DFT results

| Compound | Space group | System | Method | Remark | Result |
|---|---|---|---|---|---|
| SrYScTe4 | P2/m | electrons | r2SCAN + spin-orbit coupling | The undoped crystal's own electrons and holes change the coefficient by 10 μV/K or more up to 10¹⁸ per cm³ at 600 K and up to 10¹⁹ at 900 K, and the second set's often at heavier doping and lower temperature too. Those values hang on the gap, and on giving electrons and holes the same relaxation time. r2SCAN usually makes a gap too narrow. HSE06 gives these bands a gap of 0.73 eV | Seebeck coefficient at 900 K (doping 1e+18 per cm³) -22 μV/K; Seebeck coefficient at 900 K (doping 1e+19 per cm³) -241 μV/K; Seebeck coefficient at 900 K (doping 1e+20 per cm³) -249 μV/K; Seebeck coefficient at 900 K (doping 1e+21 per cm³) -102 μV/K |
| In2AlAsSe3 | Cm | electrons | r2SCAN + spin-orbit coupling | - | Seebeck coefficient at 900 K (doping 1e+18 per cm³) -404 μV/K; Seebeck coefficient at 900 K (doping 1e+19 per cm³) -225 μV/K; Seebeck coefficient at 900 K (doping 1e+20 per cm³) -104 μV/K |
| BiSbO3 | Pnnm, No. 58 | negative charge carriers (e⁻) | HSE06 + spin-orbit coupling | - | Seebeck coefficient at 900 K (doping 1e+18 per cm³) -669 μV/K; Seebeck coefficient at 900 K (doping 1e+19 per cm³) -471 μV/K; Seebeck coefficient at 900 K (doping 1e+20 per cm³) -275 μV/K; Seebeck coefficient at 900 K (doping 1e+21 per cm³) -100 μV/K |
| Ca3SeS2 | P-3m1, No. 164 | negative charge carriers (e⁻) | r2SCAN + spin-orbit coupling | - | Seebeck coefficient at 900 K (doping 1e+18 per cm³) -644 μV/K; Seebeck coefficient at 900 K (doping 1e+19 per cm³) -446 μV/K; Seebeck coefficient at 900 K (doping 1e+20 per cm³) -253 μV/K; Seebeck coefficient at 900 K (doping 1e+21 per cm³) -91 μV/K |
| P | P-3m1, No. 164 | holes in the valence band | HSE06 + spin-orbit coupling | - | Seebeck coefficient at 900 K (doping 1e+18 per cm³) 14 μV/K; Seebeck coefficient at 900 K (doping 1e+19 per cm³) 426 μV/K; Seebeck coefficient at 900 K (doping 1e+20 per cm³) 264 μV/K; Seebeck coefficient at 900 K (doping 1e+21 per cm³) 84 μV/K |
| La2YSbO7 | Imma, No. 74 | negative charge carriers (e⁻) | HSE06 + spin-orbit coupling | - | Seebeck coefficient at 900 K (doping 1e+18 per cm³) -550 μV/K; Seebeck coefficient at 900 K (doping 1e+19 per cm³) -354 μV/K; Seebeck coefficient at 900 K (doping 1e+20 per cm³) -170 μV/K |
| La3(BO3)S3 | P-1 | electrons | r2SCAN + spin-orbit coupling | - | Seebeck coefficient at 900 K (doping 1e+18 per cm³) -598 μV/K; Seebeck coefficient at 900 K (doping 1e+19 per cm³) -400 μV/K; Seebeck coefficient at 900 K (doping 1e+20 per cm³) -202 μV/K; Seebeck coefficient at 900 K (doping 1e+21 per cm³) -46 μV/K |
| RuB2-type OsB2 | - | negative charge carriers (e⁻) | r2SCAN + spin-orbit coupling | The undoped crystal's own electrons and holes change the coefficient by 10 μV/K or more up to 10²¹ per cm³ at 300 K, up to 10²¹ at 600 K and up to 10²¹ at 900 K, and the second set's often at heavier doping and lower temperature too. Those values hang on the overlap, and on giving electrons and holes the same relaxation time. r2SCAN can close a real gap. HSE06 gives these bands no gap | Seebeck coefficient at 900 K (doping 1e+18 per cm³) -6 μV/K; Seebeck coefficient at 900 K (doping 1e+19 per cm³) -6 μV/K; Seebeck coefficient at 900 K (doping 1e+20 per cm³) -6 μV/K; Seebeck coefficient at 900 K (doping 1e+21 per cm³) -7 μV/K |
| AgBiZrS4 | Imma, No. 74 | negative charge carriers (e⁻) | HSE06 + spin-orbit coupling | - | Seebeck coefficient at 900 K (doping 1e+18 per cm³) -617 μV/K; Seebeck coefficient at 900 K (doping 1e+19 per cm³) -421 μV/K; Seebeck coefficient at 900 K (doping 1e+20 per cm³) -232 μV/K; Seebeck coefficient at 900 K (doping 1e+21 per cm³) -72 μV/K |
| Na3TlO2 | Pnma | holes | HSE06 + spin-orbit coupling | - | Seebeck coefficient at 900 K (doping 1e+18 per cm³) 787 μV/K; Seebeck coefficient at 900 K (doping 1e+19 per cm³) 589 μV/K; Seebeck coefficient at 900 K (doping 1e+20 per cm³) 390 μV/K; Seebeck coefficient at 900 K (doping 1e+21 per cm³) 191 μV/K |
| NaHSO4 | P21/c, No. 14 | negative charge carriers (e⁻) | r2SCAN + spin-orbit coupling | - | Seebeck coefficient at 900 K (doping 1e+18 per cm³) -560 μV/K; Seebeck coefficient at 900 K (doping 1e+19 per cm³) -362 μV/K; Seebeck coefficient at 900 K (doping 1e+20 per cm³) -177 μV/K |
| HfNBr | Pmmn | electrons | HSE06 + spin-orbit coupling | - | Seebeck coefficient at 900 K (doping 1e+18 per cm³) -590 μV/K; Seebeck coefficient at 900 K (doping 1e+19 per cm³) -391 μV/K; Seebeck coefficient at 900 K (doping 1e+20 per cm³) -194 μV/K; Seebeck coefficient at 900 K (doping 1e+21 per cm³) -38 μV/K |
| Sr3Te2S | P-3m1, No. 164 | negative charge carriers (e⁻) | HSE06 + spin-orbit coupling | - | Seebeck coefficient at 900 K (doping 1e+18 per cm³) -627 μV/K; Seebeck coefficient at 900 K (doping 1e+19 per cm³) -430 μV/K; Seebeck coefficient at 900 K (doping 1e+20 per cm³) -237 μV/K; Seebeck coefficient at 900 K (doping 1e+21 per cm³) -79 μV/K |
| CsYZnSe3 | Cmcm, No. 63 | holes in the valence band | HSE06 + spin-orbit coupling | - | Seebeck coefficient at 900 K (doping 1e+18 per cm³) 652 μV/K; Seebeck coefficient at 900 K (doping 1e+19 per cm³) 455 μV/K; Seebeck coefficient at 900 K (doping 1e+20 per cm³) 263 μV/K; Seebeck coefficient at 900 K (doping 1e+21 per cm³) 105 μV/K |
| Na4OBr2 | I4/mmm | electrons | r2SCAN + spin-orbit coupling | - | Seebeck coefficient at 900 K (doping 1e+18 per cm³) -499 μV/K; Seebeck coefficient at 900 K (doping 1e+19 per cm³) -304 μV/K; Seebeck coefficient at 900 K (doping 1e+20 per cm³) -129 μV/K |
| Sn5SeS4 | C2/m | electrons | HSE06 + spin-orbit coupling | - | Seebeck coefficient at 900 K (doping 1e+18 per cm³) -17 μV/K; Seebeck coefficient at 900 K (doping 1e+19 per cm³) -44 μV/K; Seebeck coefficient at 900 K (doping 1e+20 per cm³) -149 μV/K; Seebeck coefficient at 900 K (doping 1e+21 per cm³) -69 μV/K |
| LiBaZr2F11 | I4/m | holes | r2SCAN + spin-orbit coupling | The holes are so heavy that they may hop rather than move in bands, which the calculation assumes | Seebeck coefficient at 900 K (doping 1e+18 per cm³) 821 μV/K; Seebeck coefficient at 900 K (doping 1e+19 per cm³) 623 μV/K; Seebeck coefficient at 900 K (doping 1e+20 per cm³) 424 μV/K; Seebeck coefficient at 900 K (doping 1e+21 per cm³) 226 μV/K |
| In5SnSb3Te | P1, No. 1 | negative charge carriers (e⁻) | HSE06 + spin-orbit coupling | - | Seebeck coefficient at 900 K (doping 1e+18 per cm³) -97 μV/K; Seebeck coefficient at 900 K (doping 1e+19 per cm³) -102 μV/K |
| Sr3Sn2O7 | I4/mmm, No. 139 | holes in the valence band | r2SCAN + spin-orbit coupling | - | Seebeck coefficient at 900 K (doping 1e+18 per cm³) 814 μV/K; Seebeck coefficient at 900 K (doping 1e+19 per cm³) 616 μV/K; Seebeck coefficient at 900 K (doping 1e+20 per cm³) 419 μV/K; Seebeck coefficient at 900 K (doping 1e+21 per cm³) 232 μV/K |
| ZnV2O6 | Pbcn, No. 60 | holes in the valence band | HSE06 + spin-orbit coupling | - | Seebeck coefficient at 900 K (doping 1e+18 per cm³) 853 μV/K; Seebeck coefficient at 900 K (doping 1e+19 per cm³) 655 μV/K; Seebeck coefficient at 900 K (doping 1e+20 per cm³) 456 μV/K; Seebeck coefficient at 900 K (doping 1e+21 per cm³) 259 μV/K |
| Ga2TeS2 | I41md | holes | HSE06 + spin-orbit coupling | - | Seebeck coefficient at 900 K (doping 1e+18 per cm³) 782 μV/K; Seebeck coefficient at 900 K (doping 1e+19 per cm³) 584 μV/K; Seebeck coefficient at 900 K (doping 1e+20 per cm³) 387 μV/K; Seebeck coefficient at 900 K (doping 1e+21 per cm³) 197 μV/K |
| LaZnPO | P4/nmm, No. 129 | holes in the valence band | r2SCAN + spin-orbit coupling | The undoped crystal's own electrons and holes change the coefficient by 10 μV/K or more up to 10¹⁸ per cm³ at 900 K, and the second set's often at heavier doping and lower temperature too. Those values hang on the gap, and on giving electrons and holes the same relaxation time. r2SCAN usually makes a gap too narrow. HSE06 gives these bands a gap of 1.40 eV | Seebeck coefficient at 900 K (doping 1e+18 per cm³) 483 μV/K; Seebeck coefficient at 900 K (doping 1e+19 per cm³) 493 μV/K; Seebeck coefficient at 900 K (doping 1e+20 per cm³) 300 μV/K; Seebeck coefficient at 900 K (doping 1e+21 per cm³) 118 μV/K |
| La3Ga5SiO14 | P3, No. 143 | negative charge carriers (e⁻) | HSE06 + spin-orbit coupling | - | Seebeck coefficient at 900 K (doping 1e+18 per cm³) -523 μV/K; Seebeck coefficient at 900 K (doping 1e+19 per cm³) -326 μV/K; Seebeck coefficient at 900 K (doping 1e+20 per cm³) -148 μV/K |
| CdSbS2Br | C2/m | holes | HSE06 + spin-orbit coupling | - | Seebeck coefficient at 900 K (doping 1e+18 per cm³) 756 μV/K; Seebeck coefficient at 900 K (doping 1e+19 per cm³) 557 μV/K; Seebeck coefficient at 900 K (doping 1e+20 per cm³) 360 μV/K; Seebeck coefficient at 900 K (doping 1e+21 per cm³) 173 μV/K |
| Na3AgO2 | Ibam | holes | r2SCAN + spin-orbit coupling | - | Seebeck coefficient at 900 K (doping 1e+18 per cm³) 699 μV/K; Seebeck coefficient at 900 K (doping 1e+19 per cm³) 501 μV/K; Seebeck coefficient at 900 K (doping 1e+20 per cm³) 307 μV/K; Seebeck coefficient at 900 K (doping 1e+21 per cm³) 135 μV/K |
| Be4Si2O7(OH)2 | Cmc21, No. 36 | negative charge carriers (e⁻) | HSE06 + spin-orbit coupling | - | Seebeck coefficient at 900 K (doping 1e+18 per cm³) -553 μV/K; Seebeck coefficient at 900 K (doping 1e+19 per cm³) -356 μV/K; Seebeck coefficient at 900 K (doping 1e+20 per cm³) -171 μV/K |
| CaZnOS | P63mc, No. 186 | holes in the valence band | r2SCAN + spin-orbit coupling | - | Seebeck coefficient at 900 K (doping 1e+18 per cm³) 723 μV/K; Seebeck coefficient at 900 K (doping 1e+19 per cm³) 525 μV/K; Seebeck coefficient at 900 K (doping 1e+20 per cm³) 329 μV/K; Seebeck coefficient at 900 K (doping 1e+21 per cm³) 154 μV/K |
| Ru2Si3 | Pbcn | electrons | r2SCAN + spin-orbit coupling | The undoped crystal's own electrons and holes change the coefficient by 10 μV/K or more up to 10¹⁸ per cm³ at 600 K and up to 10¹⁹ at 900 K, and the second set's often at heavier doping and lower temperature too. Those values, of which some even have their sign reversed, hang on the gap, and on giving electrons and holes the same relaxation time. HSE06 gives these bands a gap of 1.08 eV | Seebeck coefficient at 900 K (doping 1e+18 per cm³) 65 μV/K; Seebeck coefficient at 900 K (doping 1e+19 per cm³) -423 μV/K; Seebeck coefficient at 900 K (doping 1e+20 per cm³) -300 μV/K; Seebeck coefficient at 900 K (doping 1e+21 per cm³) -117 μV/K |
| gamma-Zn3(PO4)2 | P21/c | electrons | r2SCAN + spin-orbit coupling | - | Seebeck coefficient at 900 K (doping 1e+18 per cm³) -532 μV/K; Seebeck coefficient at 900 K (doping 1e+19 per cm³) -336 μV/K; Seebeck coefficient at 900 K (doping 1e+20 per cm³) -154 μV/K |
| InGeTe3 | P-31m, No. 162 | holes in the valence band | r2SCAN + spin-orbit coupling | The undoped crystal's own electrons and holes change the coefficient by 10 μV/K or more up to 10¹⁸ per cm³ at 600 K and up to 10¹⁹ at 900 K, and the second set's often at heavier doping and lower temperature too. Those values, of which some even have their sign reversed, hang on the gap, and on giving electrons and holes the same relaxation time. r2SCAN usually makes a gap too narrow. HSE06 gives these bands a gap of 0.78 eV | Seebeck coefficient at 900 K (doping 1e+18 per cm³) -42 μV/K; Seebeck coefficient at 900 K (doping 1e+19 per cm³) 316 μV/K; Seebeck coefficient at 900 K (doping 1e+20 per cm³) 283 μV/K; Seebeck coefficient at 900 K (doping 1e+21 per cm³) 139 μV/K |
| InMo3Te3 | P63/m, No. 176 | holes in the valence band | r2SCAN + spin-orbit coupling | The undoped crystal's own electrons and holes change the coefficient by 10 μV/K or more up to 10²⁰ per cm³ at 300 K, up to 10²⁰ at 600 K and up to 10²⁰ at 900 K, and the second set's often at heavier doping and lower temperature too. Those values, of which some even have their sign reversed, hang on the overlap, and on giving electrons and holes the same relaxation time. r2SCAN can close a real gap | Seebeck coefficient at 900 K (doping 1e+18 per cm³) -6 μV/K; Seebeck coefficient at 900 K (doping 1e+19 per cm³) -6 μV/K; Seebeck coefficient at 900 K (doping 1e+20 per cm³) -6 μV/K; Seebeck coefficient at 900 K (doping 1e+21 per cm³) -19 μV/K |
| CsB3H8 | Cmcm | electrons | HSE06 + spin-orbit coupling | - | Seebeck coefficient at 900 K (doping 1e+18 per cm³) -782 μV/K; Seebeck coefficient at 900 K (doping 1e+19 per cm³) -584 μV/K; Seebeck coefficient at 900 K (doping 1e+20 per cm³) -388 μV/K; Seebeck coefficient at 900 K (doping 1e+21 per cm³) -202 μV/K |